| crystal | space group | method | result | experimental value |
|---|---|---|---|---|
| monoclinic ordered PtGe0.75Si0.25 | Pm | r²SCAN | unscreened plasma energy of free electrons 4.46 eV; least unscreened plasma energy over polarisations 4.20 eV; lowest plasmon 19.01 eV; sunlight absorbed by an opaque piece 47 %; daylight through a 10 nm film 23 %; width of hyperbolic range 0.00 eV | - |
| triclinic Cs2Sb4O7 | P-1 | r²SCAN | calculated least direct gap with spin-orbit coupling 3.40 eV | - |
| AuNb2Se4 | P3m1 | r2SCAN+rVV10 | states at the Fermi level 0.48 per eV per atom | - |
| TaWMo6 | P4/mmm | r²SCAN | mean Bader charge (Ta) 0.60 e; mean Bader charge (W) -0.20 e; mean Bader charge (Mo) -0.07 e | - |
| tetragonal LuB2C2 | P4/mbm | r²SCAN | mean Bader charge (Lu) 1.85 e; mean Bader charge (B) 1.74 e; mean Bader charge (C) -2.66 e | - |
| monoclinic Ca8IrIn2 | C2/m | r²SCAN | elastic constant (C11) 43.5 GPa; elastic constant (C12) 17.2 GPa; elastic constant (C13) 22.8 GPa; elastic constant (C22) 60.3 GPa; elastic constant (C23) 20.7 GPa; elastic constant (C33) 47.5 GPa | - |
| tetragonal NiPd4Cu5 | P4/mmm | r²SCAN | absorption of a small sphere in water (400 to 700 nm) 19 μm²/μm³; absorption of a small sphere in water (700 to 1350 nm) 4.6 μm²/μm³ | - |
| 8H hexagonal perovskite Ba2CrTaO6 | - | r2SCAN+U | sizes of spin moments (with spin-orbit coupling, Cr) 2.35 μB | - |
| Sr3InGaSn2 | Imm2 | r²SCAN | calculated band gap 0.0 eV | - |
| orthorhombic Na3Ac2(BO3)3 | Amm2 | HSE | calculated band gap 5.2 eV | - |
| tetragonal Mg4Ag5Al | P4/mmm | r²SCAN | resistivity times mean free path along worst axis 13.3 ×10⁻¹⁶ Ω m² | - |
| Mn2(CO3)3 | P-1 | r2SCAN+U | electron density of states mass 4.2 m_e; effective density of conduction states at 300 K 2.1e+20 per cm³; distance to the next conduction band of its spin 0.11 eV; hole mass 6.0 m_e; hole density of states mass 6.2 m_e; effective density of valence states at 300 K 3.9e+20 per cm³ | - |
| tetragonal Cs2ZrBr5Cl | I4mm | r2SCAN+rVV10 | energy of formation -2.0 eV per atom | - |
| monoclinic Ca8PtIn2 | C2/m | r²SCAN | unscreened plasma energy of free electrons 2.08 eV; least unscreened plasma energy over polarisations 1.88 eV; lowest plasmon 10.42 eV; plasmonic quality −ε1/ε2 at 633 nm 0.48; sunlight absorbed by an opaque piece 43 %; daylight through a 10 nm film 38 % | - |
| orthorhombic ZrTaNb3 | Cmcm | r²SCAN | interband ε2 (3 eV) 17; interband ε2 (5 eV) 18 | - |
| orthorhombic Ba4Ga3Ge | Pmm2 | r²SCAN | elastic constant (C11) 57.1 GPa; elastic constant (C12) 15.9 GPa; elastic constant (C13) 11.7 GPa; elastic constant (C22) 51.5 GPa; elastic constant (C23) 19.9 GPa; elastic constant (C33) 29.6 GPa | - |
| orthorhombic HfWSi | Pnma | r²SCAN | mean Bader charge (Hf) 1.48 e; mean Bader charge (W) -0.27 e; mean Bader charge (Si) -1.21 e | - |
| C3H6BiN9O | P21/c | r2SCAN+rVV10 | hole mass (along b) 2.4 m_e; hole mass (at 3° from the normal to the ab plane) 3.5 m_e; hole mass (at 3° from a) 34 m_e | - |
| Ca4MnF10 | R-3m | r2SCAN+U | electron density of states mass 0.80 m_e; effective density of conduction states at 300 K 1.8e+19 per cm³; distance to the next conduction band of its spin 0.67 eV; hole mass 5.0 m_e; hole density of states mass 7.9 m_e; effective density of valence states at 300 K 5.6e+20 per cm³ | - |
| triclinic Co2Fe3P6TeO24 | P1 | r2SCAN+U | electron density of states mass 1.2 m_e; effective density of conduction states at 300 K 3.4e+19 per cm³; distance to the next conduction band of its spin 1.49 eV; distance to the conduction bottom of the other spin 1.59 eV; hole mass 7.9 m_e; hole density of states mass 5.4 m_e | - |
| CaIn2S4 | Imma | r²SCAN | electrons per atom (filled shells, In 5s) 0.9; band centre from the valence band top (filled shells, In 5s) -5.93 eV; electrons per atom (filled shells, In 5p) 1.5; electrons per atom (filled shells, S 3p) 4.9; band centre from the valence band top (filled shells, S 3p) -1.76 eV | - |
| Ba3MgSn | P21/c | r²SCAN | resistivity times mean free path along worst axis 113 ×10⁻¹⁶ Ω m² | - |
| monoclinic MnCr2Se3S | Cm | r2SCAN shifted to the HSE06 gap | refractive index at long wavelengths 3.20; electronic permittivity 10.3; refractive index at 589 nm 4.26; birefringence at long wavelengths 0.111; birefringence at 589 nm 0.272; onset of direct absorption at 1 per μm 1.61 eV | - |
| orthorhombic AlSiAs3 | Pnma | r²SCAN | distance to the next valence band 0.00 eV | - |
| rhombohedral RbAl(SeO3)(SeO4) | R-3m | r²SCAN | electrons per atom (filled shells, O 2p) 4.9; band centre from the valence band top (filled shells, O 2p) -2.71 eV | - |
| cubic YbTe | Fm-3m | r2SCAN+rVV10 | bulk modulus 45 GPa | bulk modulus 46 GPa (298 K) |
| tetragonal BaCa2LaRu | P4/mmm | r²SCAN | states at the Fermi level 0.68 per eV per atom | - |
| monoclinic C7H16B9N | Cc | r2SCAN+rVV10 shifted to the HSE06 gap | refractive index at 589 nm (at 36° from c) 1.76; refractive index at 589 nm (at 27° from a) 1.89; refractive index at 589 nm (along b) 2.05 | - |
| monoclinic V4O3F5 | Cm | r2SCAN+U | energy of formation -2.8 eV per atom | - |
| orthorhombic K2PdVS4 | Fddd | r2SCAN+rVV10 | field gradient Vzz (K) 1.53 ×10²¹ V/m²; field gradient's asymmetry (K) 0.69; quadrupole coupling size (K) 2.23 MHz; highest NQR line (K) 1.20 MHz; field gradient Vzz (V) -2.42 ×10²¹ V/m²; field gradient's asymmetry (V) 0.78 | - |
| cubic Y4Ga12Sn | Im-3m | r²SCAN | nearest neighbours (Ga–Ga) 2.69 Å; nearest neighbours (Ga–Sn) 2.83 Å; nearest neighbours (Y–Ga) 3.10 Å | - |
| Yb2Ru2O7 | Fd-3m | r²SCAN | nearest neighbours (Ru–O) 1.98 Å; nearest neighbours (Yb–O) 2.18 Å | - |